InLaCa2Se2S2 (space group P2/m, no. 10) was studied in WC, where its energy of mixing from Ca2LaInSe4 and Ca2LaInS4 in the P2/m structure equals 7.743 meV/atom.
Within r2SCAN0, Ca2LaInSeS3 (space group Pm) is found to have an energy of mixing from Ca2LaInSe4 and Ca2LaInS4 in the P2/m structure of 0.877 meV/atom.